Task: estimate the r²SCAN result for Nb3NiPd2Ti6 in Cmmm (+3.38% shear strain between [100] and [001]).
Answer: density of states within about 0.4 eV of the Fermi level 0.993 states/eV per atom, energy relative to the unstrained cell 3.600 meV/atom and shear stress 2.115 GPa

Task: estimate the r²SCAN result for AlGa3N2P2 in I4/mmm.
Answer: density of states within about 0.4 eV of the Fermi level 0.305 states/eV per atom and highest zone-centre vibration of the computed cell 438.9 cm⁻¹

Q: What does AM05 give for In3PbSb3Sn2 in R3?
A: The density of states within about 0.4 eV of the Fermi level is 0.393 states/eV per atom, the highest zone-centre vibration of the computed cell is 132.2 cm⁻¹ and the energy of mixing from InSnSb and InPbSb in the P3m1 structure is 2.760 meV/atom.

Q: What does optB88-vdW give for As6CdGe3Zn2 in C2?
A: The density of states within about 0.4 eV of the Fermi level is 0.168 states/eV per atom and the energy of mixing from ZnGeAs2 and CdGeAs2 in the P-4m2 structure is 4.325 meV/atom.

Q: What does GGA-PBEsol give for Lu10CuAu in I4/mmm (-1.2% uniaxial strain along [001])?
A: The density of states within about 0.4 eV of the Fermi level is 1.250 states/eV per atom, the energy relative to the unstrained cell is 0.708 meV/atom and the uniaxial stress, positive in tension is -0.626 GPa.

Task: estimate the AM05+SOC result for Al2CoNi2Rh3 in Fmmm.
Answer: density of states within about 0.4 eV of the Fermi level 1.105 states/eV per atom, largest spin moment on one atom 1.230 μB and largest orbital moment on one atom, in size 0.051 μB

Q: What does GGA-PBEsol give for As2In6SSe3 in C2?
A: The density of states within about 0.4 eV of the Fermi level is 0.276 states/eV per atom, the shear modulus (Hill average) is 31.61 GPa, the Young's modulus (Hill average) is 81.70 GPa, the highest zone-centre vibration of the computed cell is 183.8 cm⁻¹, the Poisson's ratio (Hill average) is 0.292 and the longitudinal speed of sound in a polycrystal is 4.035 km/s.

Q: What does LDA (VWN) give for AlB8Cd2Ta in P6/mmm?
A: The density of states within about 0.4 eV of the Fermi level is 0.198 states/eV per atom.